{"formula": "reactant complex of the gas-phase protolysis Ir(Me-amd)(CO)2 + CH3OH → Ir(CH3O)(CO)2 + HMe-amd", "case": "singlet; HMe-amd: N,N'-dimethylacetamidine, Me-amd: N,N'-dimethylacetamidinate", "xc": "ωB97X-D3(BJ)", "r(Ir–N) of the scissile bond [angstrom]": 2.08, "MBO of the Ir–N bond that breaks in the reaction": 1.07, "r(H–O) of the scissile bond [angstrom]": 0.97, "MBO of the H–O bond that breaks in the reaction": 0.90, "iridium–oxygen distance for the bond that the reaction forms [angstrom]": 3.37, "bond order (Mayer) of the Ir–O bond formed on going from reactants to products": 0.00}
{"formula": "the transition state of the gas-phase ligand exchange Ir(Me-amd)(CO)2 + Zn(C2H5)2 → Ir(C2H5)(CO)2 + Zn(Me-amd)(C2H5)", "case": "singlet path; Me-amd: N,N'-dimethylacetamidinate", "xc": "ωB97X-D3(BJ)", "breaking Ir–N bond length [angstrom]": 2.07, "MBO of the breaking Ir–N bond": 0.87, "breaking Zn–C bond length [angstrom]": 2.07, "MBO of the breaking Zn–C bond": 0.79, "incipient Ir–C bond distance [angstrom]": 2.63, "Mayer bond index for the forming Ir-C bond": 0.13}